First-principles data

Crystal, Case, Functional, Remark, Bond length N-N [Å], Bond length N-O [Å], Bond length N-Ta (to the surface) [Å], Height above the adsorbate-free surface's top heavy atom [Å]
"clean, distorted cubic TaN(100) surface", "N atom (bonded to N and O, and to Ta of the surface) of intact adsorbed N2O, coverage 0.65 per nm²", r²SCAN+rVV10, "the thin slab distorts; the surface is metastable, as it has a lower form; at best metastable, as a reacted form is lower", 1.37, 1.47, 2.05, 1.4